Formula & Symmetry & System & Method & Remark & Result & expt. \\
\hline
ZrHfN2 & Pmma & - & DFT-PBE & - & mean density of states in a window of roughly ±0.4 eV centred on EF 0.244 states/eV per atom & - \\
Hf2SiAs3 & P-4m2 & - & DFT-PBEsol & - & mean density of states in a window of roughly ±0.4 eV centred on EF 0.290 states/eV per atom & - \\
hcp Ru(0001) & - & 17.2 Å thin film & DFT-PBE & - & mean density of states in a window of roughly ±0.2 eV centred on EF 1.018 states/eV per atom & - \\
Al3Th & P63/mmc & - & r2SCAN+SOC & - & formation energy -0.44 eV/atom & formation enthalpy -26.7 kcal/mol (298 K) \\
molysite (FeCl3) & R-3 & 2D slab, 2 ML & DFT-HSE06 & not the ground state & magnetization M 1.25 μB per atom & - \\
GeSi3O8 & P-4 & neutral silicon vacancy (site 2 of 2), supercell of 24 atoms & LAK & - & calculated maximum bandgap in the neighbourhood of the Fermi energy 2.752 eV; calculated energy gap between occupied and unoccupied states 1.753 eV & - \\
MoFeSi2 & P21 & - & DFT-PBEsol & - & volume 12.6 Å³/atom & - \\
SnTaSe4 & P2/m & 2D slab, 1-layer & PBE+D3(BJ) & - & mean density of states in a window of roughly ±0.2 eV centred on EF 0.429 states/eV per atom & - \\
InScO3 & R-3 & neutral antisite indium on the scandium sublattice, supercell of 40 atoms & HSEsol & - & calculated maximum bandgap in the neighbourhood of the Fermi energy 4.437 eV; calculated energy gap between occupied and unoccupied states 4.437 eV & - \\
GeSi2O6 & C2 & - & HSE06@PBE & - & calculated band gap Eg 6.69 eV & - \\
rutile MoO2 & P42/mnm & (001) surface, 7.9 Å film & DFT (LDA) & - & workfunction 4.36 eV & MoO2 (P21/c): work function 5.9 eV (photoemission spectroscopy) \\
Pt2TaSc(010) & Amm2 & 8.7 Å thin film & DFT-PBE & - & mean density of states in a window of roughly ±0.2 eV centred on EF 0.453 states/eV per atom & - \\
zinc-blende SiGe(110) & - & film thickness: 7.9 Å, termination: H & DFT-PBE & - & γ (relative to bulk and molecular H2) 0.228 J/m^2 & - \\
Al8C3Si3 & Cm & - & PET-MAD-S 1.6 (machine-learned potential) & - & volume 15.8 Å³/atom & - \\
GaIn5Se6 & Cm & 2D slab, 2 ML & HSE06@PBE & doubtful & VBM depth below vacuum 5.91 eV & - \\
CrTiCN & P4/mmm & (110) surface, 4.2 Å film & DFT-PBE & doubtful & mean density of states in a window of roughly ±0.2 eV centred on EF 0.866 states/eV per atom & - \\
ZnCuPt2 & Fm-3m & - & MACE-MPA-0 (machine-learned potential) & - & volume 14.1 Å³/atom & - \\
NbYO4 & P21 & - & DFT-PBEsol & without LO-TO splitting & highest optical phonon frequency at Γ 756 1/cm & NbYO4 (M fergusonite (monoclinic), C2/c): highest zone-centre phonon 815 cm⁻¹ (powder, Raman-active modes only, Raman spectroscopy) \\
D03 AlFe3 & - & - & DFT (LDA) & - & mean density of states in a window of roughly ±0.2 eV centred on EF 0.933 states/eV per atom; mean Fermi speed 2.288 10⁵ m/s; spin polarization near EF -27.84 %; maximum local spin moment 2.306 μ_B & ordered moment 2.16 μB (DO3, for Fe, 298 K, Fe_II site (8 Fe neighbours), spin moment, neutron diffraction) \\
rock-salt LaTe(110) & Fm-3m & 9.0 Å thin film & DFT-r2SCAN & - & workfunction 2.76 eV & - \\
WNbS2Se2 & P-6m2 & neutral tungsten vacancy, 24-atom host supercell, chemical potentials taken from the elemental phases & r2SCAN+rVV10 & doubtful: it includes the strain energy of another functional's geometry & ΔEf 4.83 eV & - \\
PdTiSi2(010) & Pmc21 & 4.8 Å thin film & DFT (LDA) & - & VBM depth below vacuum 4.78 eV & - \\
β-InSe & P63/mmc & 2D slab, 1-layer & PET-OMat-S+D3(BJ) (machine-learned potential) & - & formation energy -0.42 eV/atom & - \\
Bi2Cu(101) & I4/mcm & 8.8 Å thin film & DFT-PBE & - & calculated band gap Eg 0.00 eV & - \\